Compound; System; Theory; Remark; Enthalpy of mixing from the two-dimensional end members SnS2 and SnSe2 of the same structure type [meV/atom]
SSeSn; free-standing 2D crystal; WC; doubtful: it includes the strain energy of another functional's geometry; 5.935